First-principles data

Formula  Symmetry  Functional  Remark  Result
CrWN$_{2}$  P$\bar{6}$2m, No. 189  DFT-PBEsol  doubtful  density of states within about 0.4 eV of the Fermi level 0.552 states/eV per atom
Be$_{3}$MnAu$_{3}$Hg  R3, No. 146  DFT-PBE  -  density of states within about 0.4 eV of the Fermi level 0.304 states/eV per atom; largest spin moment on one atom 3.749 μB